Calculated properties

With PBEsol on HSE06 geometries, we obtain for O on N's site next to a vacancy of Ga in wurtzite GaN (space group P63mc) (charge -1, spin 1/2, about C1 symmetry, nucleus: Ga with 4 N at 1.95 to 1.96 Å, 3.49 Å from the atom with the most spin) a nuclear quadrupole coupling constant (NQCC) of gallium-69 of 2.24 MHz and a Voronoi spin population of the atom of -0.001 electrons.

With r2SCAN on HSE06 geometries, we obtain for N_{i} in beta-Ga2O3 (space group C2/m) (charge +1, spin 1, about Cs symmetry, nucleus: Ga with 4 O at 1.79 to 2.01 Å, 2.69 Å from the atom with the most spin) a nuclear quadrupole coupling constant (NQCC) of gallium-69 of 71.4 MHz and a Voronoi spin population of the atom of 0.018 electrons.

With PBEsol on HSE06 geometries, we obtain for the Li_{Zn}–Si_{Ga} center in ZnGaInO4 (space group P2/m) (Ga and Zn ordered in rows, charge +1, spin 1/2, about C1 symmetry, nucleus: Ga with 4 O at 1.84 to 1.87 Å, 2.66 Å from the atom with the most spin) a nuclear quadrupole coupling constant (NQCC) of gallium-69 of 8.24 MHz and a Voronoi spin population of the atom of -0.002 electrons.